* Ag (Fm-3m): HSE06 N(E) within ~0.4 eV of E_F 0.235 states/eV per atom
* Ti2Ta4CN5 (No. 156): TM N(E) within ~0.4 eV of E_F 0.414 states/eV per atom, spin polarization P close to the Fermi level 4.37 %, largest local magnetic moment (spin contribution) 0.560 μ_B
* Ir2CoNiCu2Al6 (No. 107): PBEsol N(E) within ~0.4 eV of E_F 0.290 states/eV per atom, Voigt–Reuss–Hill shear modulus 98.20 GPa, VRH Young's modulus 249.6 GPa, highest zone-center phonon frequency of the computed cell 405.9 cm⁻¹, mixing energy relative to IrCoCuAl3 and IrNiCuAl3 in the P4mm structure 1.184 meV atom⁻¹, Hill-averaged Poisson ratio 0.271
* Mg2RhAl3 (P63/mmc): HSE06 N(E) within ~0.4 eV of E_F 0.314 states/eV per atom